With r²SCAN, we obtain for CsTaCl6 [C2/c] (anion: Cl, start: crystal) a ΔE_rxn for hydrolytic decomposition yielding HCl of -0.37 eV per H₂O.

With r2SCAN+D4, we obtain for S18Cl2 [C2, monoclinic] (anion: Cl, start: crystal) (remark: the crystal is unstable) a ΔE_rxn for hydrolytic decomposition yielding HCl of -0.66 eV per H₂O.

Calculations on Cs2LiScCl6 [P-3m1, trigonal] with r2SCAN+rVV10 yield a ΔE_rxn for hydrolytic decomposition yielding HCl of 0.32 eV per H₂O.

With r2SCAN+rVV10, we obtain for TlNiCl3 [Pm-3m, cubic] (anion: Cl) a ΔE_rxn for hydrolytic decomposition yielding HCl of 0.31 eV per H₂O.

Calculations on Na3GdCl6 [P21/c, monoclinic] with r2SCAN+rVV10 (remark: the crystal is unstable) yield a ΔE_rxn for hydrolytic decomposition yielding HCl of -0.17 eV per H₂O.

With r2SCAN+D4, we obtain for HgBrCl [Cmc21, orthorhombic] (anion: Cl) a ΔE_rxn for hydrolytic decomposition yielding HCl of 0.80 eV per H₂O.

Calculations on Rb2LiGdCl6 [Fm-3m, cubic] with r2SCAN+rVV10 (remark: the crystal is unstable) yield a ΔE_rxn for hydrolytic decomposition yielding HCl of 0.06 eV per H₂O.

With r2SCAN+rVV10, we obtain for elpasolite Cs2NaScCl6 a ΔE_rxn for hydrolytic decomposition yielding HCl of 0.34 eV per H₂O.